Crystal & System & Functional & Remark & Result \\
\hline
a-InGaO (In:Ga = 1:2) & 48 Ga atoms, pristine structure from quench run 2 & r2SCAN & not checked against measurements; a learned potential made the glass & SD over atoms of the Ga 1s chemical shift (initial state) 0.22 eV; min. Ga 1s ΔEB (initial state, vs. mean) -0.43 eV; maximum initial-state Ga 1s CLS (site BE minus the atoms' mean BE) 0.55 eV \\
α-cristobalite SiO2(101) (4.9 single silanols nm⁻²) following replacement of 3.7 OH nm⁻² by F & removal of one surface atom as SiF4(g), cell area 1.63 nm² & RPBE//r²SCAN+rVV10 & not checked against measurements; an upper bound & E_rem, lowest value among the sites found, any ligands sourced from the surface 10.20 eV \\
clean (100) surface of TiN & reaction InMe3 → C3H8In* + H* (by C-H scission, with the H going to the surface's N; InMe3 = trimethylindium), supercell area of 1.16 nm² & r²SCAN+rVV10 & - & d(H–N) of the new bond in the product 1.07 Å \\
gaseous Hf(MeCp)2Me & name: methylbis(methylcyclopentadienyl)hafnium & binary-encounter-Bethe (BEB) theory on Hartree-Fock orbitals with an ωB97M-V threshold & not checked against measurements; Hartree-Fock's electronic state may differ from DFT's & electron-impact ionization rate constant (Maxwellian EEDF, Te = 2 eV) 2.8e-15 m³/s; electron-impact ionization rate constant (Maxwellian EEDF, Te = 3 eV) 1.3e-14 m³/s; electron-impact ionization rate constant (Maxwellian EEDF, Te = 5 eV) 6.2e-14 m³/s; electron-impact ionization rate constant (Maxwellian EEDF, Te = 10 eV) 2.7e-13 m³/s \\
Hf_W in free-standing monolayer 2H-WS2 & - & dielectric-dependent range-separated hybrid r²SCAN & depends on the cell's size; such values missed their lab check & (0/+) charge transition level above the VBM 0.23 eV; (0/+) charge transition level below the CBM 2.70 eV; (+1/0) transition level referenced to vacuum -6.20 eV \\
electron-impact polar dissociation of TiBr gas to Br⁻ + Ti⁺ & - & CCSD(T)//ωB97X-D3(BJ) & not checked against measurements & thermochemical threshold at 0 K 7.39 eV \\
clean Cu(111) & Br atom (bonded to 3 Cu of the surface) of adsorbed atomic Br, coverage = 1.14/nm2 & r²SCAN on r²SCAN+rVV10 geometries & - & Bader effective charge of bromine in the ground state -0.45 e; Bader charge on core-ionised Br, counting the hole's positive charge 0.02 e; extra electrons in the adsorbate's Bader volumes with the core hole relative to the ground state (overestimate of charge transfer) 0.54 \\
gas-phase dissociative ionization e⁻ + HfCpBr → HfBr⁺ + Cp + 2 e⁻ & - & ωB97M-V//ωB97X-D3(BJ) & not checked against measurements; a ground state's spin is unsure; spin-contaminated & thermochemical threshold at 0 K 11.61 eV \\